{"compound": "Si: silicon with 2 Pd and 1 H added, in charge state −1, structure 4ce40f", "method": "PBEsol", "energy change from the start [eV]": 0.03}